DFT results

Within rev-vdW-DF2, B1 barium oxide (+2.4% uniaxial strain along [001]) is found to have a cell volume per atom of 22.3 Å3/atom. SrCaS2 (space group R-3m, No. 166) was studied in LDA, where its hole effective mass (harmonic mean over directions) equals 0.464 m0.